Computed values

## gaseous ZnCl2(C2H4)⁺, doublet, in loosely held pieces, cation of: dichloro(ethylene)zinc
ωB97X-D3(BJ) results
remark: DFT may falsely share the charge between the ion's pieces
shortest Zn–Cl interatomic distance: 2.054 Å
shortest Zn–C interatomic distance: 3.779 Å